{"compound": "C26H12S8", "space_group": "P-1, No. 2", "method": "DD-r2SCANH", "calculated minimum vertical band gap [eV]": 2.755}